Computed values

Compound; System; Method; Remark; Result
HfO2/SiO2 dielectric stack on the (001) surface of Si0.75Ge0.25 constrained in plane to the Si lattice constant; "O atom (bonded to 3 Hf at 2.08 to 2.16 Å; 4.3 Å into the amorphous HfO2 from the SiO2/HfO2 interface nearest the channel's upper face) in a stack"; PBEsol ΔSCF on HSE06 geometries; "atoms' shifts narrowly missed their lab check; one small model of the interface; the alloy is an ordered stand-in; a final state kept from drawing electrons into an empty level; includes this model's interface dipole"; "shift in oxygen 1s binding energy from the average for atoms inside the amorphous SiO2 layer atop the channel -1.58 eV; initial-state O 1s CLS vs. the mean line inside a-SiO2 on the upper channel face -0.24 eV; total minus initial-state O 1s core-level shift, both relative to the mean line inside the amorphous SiO2 on the channel's upper face -1.34 eV"
amorphous In-Ga-Zn oxide (In:Ga:Zn = 10:1:1); In atom (bonded to 6 O at 2.13 to 2.30 Å), defect-free, quenched sample 3; r2SCAN with semicore states; "such values missed their lab check, which had only other elements; a learned potential made the glass"; ¹¹⁵In quadrupole coupling C_Q (eQV_zz/h) 191 MHz
clean RuAl(110); "surface Ru atom (bonded to 2 H, 6 Al and 4 Ru, and to B of the adsorbate; 0.2 Å above the adsorbate-free surface's top heavy atom) beside reacted B2H6 (split into B2H4 (on Ru) and 2 × H (on Ru)), at a coverage of 1.00/nm²"; RPBE ΔSCF on r2SCAN+rVV10 geometries; "its lab check passed, but had no case like this; its calibration, in a metal, may not carry over; other products may be lower"; E_B(Ru 3d5/2) (E_F = 0, calibrated to one experimental line) 279.47 eV
short-circuited Au/BaTiO3/Au heterostructure (tetragonal P4mm film, all layers (001)-oriented); 16 cation layers, TiO2-terminated bottom and BaO-terminated top, fcc Au strained to match the film, abrupt interfaces, single domain, polarization up after spontaneous reversal from down; PBEsol on r2SCAN+rVV10 geometries; "the same calculation in HSE06 missed its lab check; sensitive to the k-mesh; a band edge is near the Fermi level in r2SCAN+rVV10, so carriers may spill into the film"; "E_C − E_F at the interface that the polarisation points away from 0.11 eV; Schottky barrier for electrons Φ_Bn (P toward the contact) 0.28 eV; Φ_p (P pointing away from the interface) 1.72 eV; E_F − E_V at the interface that the polarisation points towards 1.55 eV"